DFT results

We ran r2SCAN ΔSCF on the O atom (of those within 4 Å) whose 1s level changes most at interstitial H (charge -1) in non-crystalline In–Ga–Zn oxide with [In]:[Ga]:[Zn] = 1:3:6 (remark: not checked against measurements; a learned potential made the glass; without the cell's charged background, about 0.2 eV higher per unit of positive charge; some sites include a lasting rearrangement of the glass; most sites probably have a lower form) and found that its ΔEB(O 1s) relative to the O average in the defect-free film (mean of the 3 sites coordinated to 1 In, 1 Ga and 1 Zn) is -0.46 eV and its avg. ΔBE(O 1s) (3 sites bonded to 4 Zn, vs. mean O BE of the defect-free film) is -0.65 eV.

When an O atom (bonded to 2 Al at 1.76 to 1.78 Å and 1 Ga at 1.85 Å; 2.0 Å from the defect's centre; 0.5 Å into the amorphous Al2O3 from the interface) at an O vacancy (charge +2; 1.9 Å into the amorphous Al2O3 from the interface) in a stack of amorphous InGa3Zn2O8 with an amorphous Al2O3 overlayer is calculated with r2SCAN ΔSCF on HSE06 geometries (remark: atoms' shifts narrowly missed their lab check; one small model of the interface), the O 1s core-level shift (CLS) referenced to the same atom in the defect-free cell is 0.99 eV.

We ran HSE06 ΔSCF on r2SCAN geometries on an O atom (neighbours In at 2.20 Å (which has 6 O), In at 2.22 Å (6 O), In at 2.23 Å (5 O), In at 2.28 Å (5 O); 2.51 Å from the defect) at interstitial H (charge -1; as H on metal; nearest metals In at 1.9 Å, In at 1.9 Å, Ga at 3.2 Å, Ga at 3.3 Å and Ga at 3.3 Å) in amorphous In-Ga-Zn oxide (In:Ga:Zn = 3:1:1) (remark: not checked against measurements; a learned potential made the glass; usually not the lowest form at this charge; without the cell's charged background, about 0.2 eV higher per unit of positive charge) and found that its XPS chemical shift ΔEb of the O 1s level relative to its mean in the defect-free film is -0.44 eV.

When an O atom (neighbours Zn at 1.97 Å (which has 4 O), In at 2.05 Å (4 O), In at 2.17 Å (6 O), Zn at 2.44 Å (5 O); 2.22 Å from the defect) at an O vacancy (charge +2; the missing O was bonded to 2 In, 1 Ga and 1 Zn; nearest metals Zn at 2.0 Å, Ga at 2.5 Å, In at 2.6 Å, In at 2.7 Å and Ga at 2.8 Å) in non-crystalline In–Ga–Zn oxide with [In]:[Ga]:[Zn] = 2:1:2 is calculated with LAK ΔSCF on r2SCAN geometries (remark: not checked against measurements; a learned potential made the glass; without the cell's charged background, about 0.2 eV higher per unit of positive charge), the XPS chemical shift ΔEb of the O 1s level relative to its mean in the defect-free film is -0.02 eV.

We ran HSE06 ΔSCF on an O atom (bonded to 2 Si at 1.61 to 1.63 Å with an angle of 136°; 3.3 Å from the defect's centre; 1.4 Å into the amorphous SiO2 from the interface) at a Ge dangling bond (backed by two Si and one Ge) (charge 0; spin moment 1 μB; 0.9 Å into the Si0.5Ge0.5 from the interface) in a stack of SiO2 on relaxed Si0.5Ge0.5(001) (remark: atoms' shifts narrowly missed their lab check; one small model of the interface; the alloy is an ordered stand-in; the mean of any spin-split line) and found that its O 1s chemical shift from the average binding energy in the bulk-like region of the amorphous SiO2 in the absence of the defect is -0.67 eV.

When an O atom (bonded to As and 2 Ga of the surface) of reacted O3 (split into O2 (on As and Ga) and O (on As and Ga)) on bare In0.5Ga0.5As(110) (coverage 0.69 per nm²) is calculated with HSE06 ΔSCF on r2SCAN+rVV10 geometries (remark: not checked against measurements; the alloy is an ordered stand-in; other products may be lower), the O 1s binding energy minus that of O bonded to O in gaseous O3 is -6.26 eV.

We ran r2SCAN ΔSCF on the complex formed by a Sr-on-Hf substitution and a Sr-on-Hf substitution in HfO4Zr [Pc] (polar orthorhombic phase, Hf and Zr in alternate (001) planes, charge -2, atom: O with 1 O at 1.50 Å, 1 Zr at 2.11 Å, 2 Sr at 2.34 to 2.47 Å and 1 Hf at 2.81 Å, 2.3 Å from the defect) (remark: such values missed their lab check; less sure, as charge may have moved towards the hole) and found that its O 1s XPS chemical shift vs. the equivalent site in the defect-free crystal is 2.39 eV, its O 1s XPS chemical shift vs. the mean of all oxygen sites in the defect-free crystal is 2.17 eV and its final-state term of the O 1s CLS (referenced to the equivalent site in the defect-free bulk) is 0.01 eV.

When an O atom (neighbours Ga at 1.83 Å (which has 4 O), Ga at 1.85 Å (4 O), Zn at 1.98 Å (4 O)) in non-crystalline Ga-Zn oxide of metal composition Ga:Zn = 2:1 (pristine structure from quench run 6) is calculated with HSE06 ΔSCF on r2SCAN geometries (remark: not checked against measurements; a learned potential made the glass), the XPS chemical shift ΔEb of the O 1s level relative to its mean in the defect-free film is 0.08 eV.

When an O atom (in HO2; bonded to H and O; donating an H bond to S) of reacted O3 (split into HO2 (with H from the slab, on S) and HOS (with SH from the slab, on Zn)) on zinc-blende ZnS(110) at 1 ML H2S (one per top Zn), a third of it split into SH and H (adsorbed at an areal density of 0.82/nm²) is calculated with PBEsol ΔSCF on r2SCAN+rVV10 geometries (remark: not checked against measurements; the surface is metastable, as it has a lower form; other products may be lower; less sure, as electrons probably drifted into a level that the hole pulls down), the core-level O 1s binding-energy shift relative to O bonded to 2 O in gaseous O3 is -9.49 eV.

We ran LAK ΔSCF on r2SCAN geometries on an O atom (neighbours Ga at 1.93 Å (which has 5 O), Ga at 1.95 Å (5 O), In at 2.27 Å (6 O), In at 2.47 Å (6 O)) in non-crystalline In–Ga–Zn oxide with [In]:[Ga]:[Zn] = 3:2:1 (pristine structure from quench run 7) (remark: not checked against measurements; a learned potential made the glass) and found that its XPS chemical shift ΔEb of the O 1s level relative to its mean in the defect-free film is 0.08 eV.

When Y on La's site next to a vacancy of O in hexagonal La2O3 [P-3m1] (charge +2, on the O site with 4 La at 2.37 to 2.45 Å, atom: O with 1 Y at 2.39 Å and 5 La at 2.67 to 3.03 Å, 2.4 Å from the defect) is calculated with r2SCAN ΔSCF (remark: such values missed their lab check), the O 1s XPS chemical shift vs. the equivalent site in the defect-free crystal is 0.28 eV, the O 1s XPS chemical shift vs. the mean of all oxygen sites in the defect-free crystal is 0.02 eV, the O 1s initial-state CLS vs. the equivalent site in defect-free bulk is 0.21 eV and the final-state term of the O 1s CLS (referenced to the equivalent site in the defect-free bulk) is 0.07 eV.

When Ga on Al's site next to Mg on Al's site in alpha-Al2O3 [R-3c] (charge -1, atom: O with 2 Al at 1.80 to 1.88 Å, 1 Mg at 1.95 Å and 1 Ga at 2.00 Å, 1.9 Å from the defect) is calculated with PBEsol ΔSCF on r2SCAN geometries (remark: such values missed their lab check), the EB(O 1s) − EB(O 1s, perfect crystal) is -0.97 eV.

We ran r2SCAN ΔSCF on an O atom (neighbours Ga at 1.88 Å (which has 4 O), Zn at 1.98 Å (4 O), Zn at 2.00 Å (4 O), Zn at 2.04 Å (4 O)) in non-crystalline Ga-Zn oxide of metal composition Ga:Zn = 1:2 (pristine structure from quench run 6) (remark: not checked against measurements; a learned potential made the glass) and found that its XPS chemical shift ΔEb of the O 1s level relative to its mean in the defect-free film is 0.85 eV.

We ran r2SCAN ΔSCF on the complex formed by a Cl-on-O substitution and a Hf-on-Zr substitution in monoclinic O2Zr (charge +1, on the O site with 3 Zr at 2.05 to 2.16 Å, atom: O with 1 Hf at 2.03 Å and 3 Zr at 2.16 to 2.29 Å, 2.0 Å from the defect) (remark: such values missed their lab check) and found that its O 1s XPS chemical shift vs. the equivalent site in the defect-free crystal is 0.61 eV, its O 1s XPS chemical shift vs. the mean of all oxygen sites in the defect-free crystal is 0.83 eV, its O 1s initial-state CLS vs. the equivalent site in defect-free bulk is 0.50 eV and its final-state term of the O 1s CLS (referenced to the equivalent site in the defect-free bulk) is 0.11 eV.

We ran LAK ΔSCF on r2SCAN geometries on an O atom (of a hydroxyl; neighbours Ga at 1.89 Å (which has 5 O), Ga at 1.99 Å (4 O); H at 0.987 Å; 0.99 Å from the defect) at interstitial H (charge -1; as a hydroxyl; nearest metals Ga at 2.4 Å, Ga at 2.5 Å, Ga at 2.7 Å, Ga at 2.7 Å and Ga at 2.8 Å) in a-Ga2O3 (remark: a learned potential made the glass; metals trap two of the electrons; without the cell's charged background, about 0.2 eV higher per unit of positive charge) and found that its XPS chemical shift ΔEb of the O 1s level relative to its mean in the defect-free film is 0.62 eV.

When an O atom (neighbours Zn at 1.95 Å (which has 4 O), Zn at 1.96 Å (4 O), Zn at 2.01 Å (4 O), Zn at 2.07 Å (4 O)) in non-crystalline Ga-Zn oxide of metal composition Ga:Zn = 1:5 (pristine structure from quench run 6) is calculated with LAK ΔSCF on r2SCAN geometries (remark: not checked against measurements; a learned potential made the glass), the XPS chemical shift ΔEb of the O 1s level relative to its mean in the defect-free film is -0.08 eV.